Calculated properties

Calculations on (001)-oriented polar orthorhombic Hf0.5Zr0.5O2 (space group Pca2_1) between short-circuited (110)-oriented tungsten electrodes (8 cation planes thick, ordered alloy, bcc W strained to fit the film, abrupt single-domain model, polarization counted from cubic fluorite, with 1/2 O removed for each outermost cation at its top interface, polarized away from the top interface) with RPBE on r2SCAN+rVV10 geometries (remark: not checked against measurements) yield a change in the top electron barrier on going from the stoichiometric to the off-stoichiometric interface of 0.00 eV. Calculations on an O atom (bonded to 2 Si at 1.59 to 1.65 Å with an angle of 157°; 2.5 Å from the defect's centre; at the Si/SiO2 interface at the channel's upper face) at interstitial H (charge +1; 0.7 Å into the Si from the Si/SiO2 interface at the channel's upper face) in a stack of HfO2/SiO2 bilayer on (001) silicon with HSE06 ΔSCF (remark: atoms' shifts narrowly missed their lab check; one small model of the interface) yield an O 1s XPS peak shift on the binding-energy scale, measured from the mean position inside the defect-free amorphous SiO2 covering the top of the channel of -0.13 eV.